Computed values

wurtzite GaN (space group P63mc), Fe on Ga's site next to Li on Ga's site, charge -2, spin 5/2, about Cs symmetry, nucleus: Ga with 4 N at 1.88 to 1.99 Å, 3.14 Å from the atom with the most spin, mean of 2 alike by DFT-HSE06 (remark: the isotropic part lacks core polarization) -> principal ⁶⁹Ga hyperfine value (smallest in size) 14.0 MHz, principal ⁶⁹Ga hyperfine value (middle in size) 14.8 MHz, principal ⁶⁹Ga hyperfine value (largest in size) 18.7 MHz
InGaZnO4 (space group P2/m), Ga-site Os (Os_{Ga}), Ga and Zn ordered in rows, charge 0, spin 3/2, about Cs symmetry, nucleus: Ga with 5 O at 1.92 to 2.00 Å, 3.19 Å from the atom with the most spin by DFT-HSE06 (remark: the isotropic part lacks core polarization) -> principal ⁶⁹Ga hyperfine value (smallest in size) -17.0 MHz, principal ⁶⁹Ga hyperfine value (middle in size) -17.9 MHz, principal ⁶⁹Ga hyperfine value (largest in size) -18.0 MHz
zinc-blende GaAs (space group F-43m), Os on Ga's site, charge 0, spin 1/2, about C3v symmetry, nucleus: Ga with 4 As at 2.45 Å, 8.09 Å from the atom with the most spin, mean of 3 alike by DFT-HSE06 (remark: sensitive to the k-mesh; the isotropic part lacks core polarization) -> principal ⁶⁹Ga hyperfine value (smallest in size) 30.8 MHz, principal ⁶⁹Ga hyperfine value (middle in size) 31.4 MHz, principal ⁶⁹Ga hyperfine value (largest in size) 34.0 MHz
GaP, Mg-Cd pair (Mg_{Ga}–Cd_{Ga}), charge -1, spin 1/2, about Cs symmetry, nucleus: Ga with 4 P at 2.30 to 2.37 Å, 2.3 Å from the atom with the most spin, mean of 2 alike by DFT-HSE06 (remark: the isotropic part lacks core polarization) -> principal ⁶⁹Ga hyperfine value (smallest in size) -44.8 MHz, principal ⁶⁹Ga hyperfine value (middle in size) -45.2 MHz, principal ⁶⁹Ga hyperfine value (largest in size) -48.7 MHz
β-Ga2O3 (space group C2/m), Li-F pair (Li_{Ga}–F_{O}), charge +2, spin 3/2, on the Ga site with 4 O at a mean 1.84 Å and the O site with 4 Ga at a mean 2.01 Å, about Cs symmetry, nucleus: Ga with 6 O at 1.93 to 2.06 Å, 4.4 Å from the atom with the most spin, mean of 2 alike by DFT-HSE06 (remark: the ground state is unsure; the isotropic part lacks core polarization) -> principal ⁶⁹Ga hyperfine value (smallest in size) -18.1 MHz, principal ⁶⁹Ga hyperfine value (middle in size) -18.5 MHz, principal ⁶⁹Ga hyperfine value (largest in size) -18.9 MHz